* CrHfIrTi (I4/mmm, tetragonal): PBEsol+DMFT largest lasting moment of a d shell in the paramagnet 0.738 μB, largest instantaneous moment of a d shell 2.131 μB, mass enhancement of the quasiparticles 1.470
* O6Pd2SeTe (Cm, monoclinic): rVV10 mean distance from Te to its 3 nearest neighbours 1.940 Å